Calculated properties

Formula & System & Method & Remark & ΔE$_{ads}$ (negative means binding) [eV] \\
\hline
SiMe3(OEt) adsorbed on dried amorphous SiO2, with strained, exposed Si and 1.4 free OH per nm² & coverage 0.69 per nm², intact & RPBE-D3//r²SCAN+rVV10 & the same calculation in r2SCAN+rVV10 missed its lab check; one small patch, and a learned potential made the glass; the surface is metastable, as it has a lower form & -1.36 \\